Simulation summary

scheelite-type CaMoO4 (I41/a) (+4.5% shear strain between [110] and [001]) was studied in GGA-PBEsol, where its strain-induced change in total energy equals 2.671 meV per atom and its shearing stress (τ) equals 1.476 GPa.

Within HSE, Sr2Ag2PSb (P-6m2) (+3% biaxial strain in the (10-10) plane) is found to have a strain-induced change in total energy of 12.73 meV per atom and an average in-plane stress (σxx + σyy)/2 (tensile > 0) of 2.452 GPa.

V3Cr3Ge2 (R32) (-1.6% biaxial strain in the (0001) plane) was studied in PET-OMat-S (machine-learned potential), where its strain-induced change in total energy equals 8.062 meV per atom and its average in-plane stress (σxx + σyy)/2 (tensile > 0) equals -6.577 GPa.

HfNi2Ru4Zn (Amm2) (-1.5% biaxial strain in the (001) plane) was studied in PET-OMAD-S (machine-learned potential), where its strain-induced change in total energy equals 6.960 meV per atom and its average in-plane stress (σxx + σyy)/2 (tensile > 0) equals -5.631 GPa.

Ti2NbVO8 (P2/m) (+0.5% biaxial strain in the (001) plane) was studied in MACE-MPA-0 (machine-learned potential), where its strain-induced change in total energy equals 0.444 meV per atom and its average in-plane stress (σxx + σyy)/2 (tensile > 0) equals 1.244 GPa.

Ni4Cu3Zn (I4/mmm) (-2.4% biaxial strain in the (100) plane) was studied in MACE-MPA-0 (machine-learned potential), where its strain-induced change in total energy equals 14.24 meV per atom and its average in-plane stress (σxx + σyy)/2 (tensile > 0) equals -8.709 GPa.

Within GGA-PBEsol, BaPbAl4S8 (P422) (+3% biaxial strain in the (100) plane) is found to have a strain-induced change in total energy of 11.36 meV per atom and an average in-plane stress (σxx + σyy)/2 (tensile > 0) of 2.522 GPa.

Within PET-OMAD-S (machine-learned potential), Cd2SeTe (P3m1) (+3% biaxial strain in the (11-20) plane, other dimensions held) is found to have a strain-induced change in total energy of 16.52 meV per atom and an average in-plane stress (σxx + σyy)/2 (tensile > 0) of 2.665 GPa.

Within PET-OMAD-S (machine-learned potential), post-perovskite MgGeO3 (Cmcm) (-1% biaxial strain in the (100) plane) is found to have a strain-induced change in total energy of 2.547 meV per atom and an average in-plane stress (σxx + σyy)/2 (tensile > 0) of -4.640 GPa.

IrAsTe (Pca21) (-2.25% uniaxial strain along [010]) was studied in PET-MAD-S 1.6 (machine-learned potential), where its strain-induced change in total energy equals 7.388 meV per atom and its uniaxial stress σ (positive in tension) equals -5.368 GPa.

Ge2Bi2Te5 (Cm) (+1.6% biaxial strain in the (100) plane) was studied in GGA-PBEsol, where its strain-induced change in total energy equals 4.497 meV per atom and its average in-plane stress (σxx + σyy)/2 (tensile > 0) equals 1.438 GPa.

Within GGA-PBEsol, Ruddlesden-Popper Ca3Ti2O7 (+1.5% biaxial strain in the (001) plane) is found to have a strain-induced change in total energy of 4.188 meV per atom and an average in-plane stress (σxx + σyy)/2 (tensile > 0) of 3.804 GPa.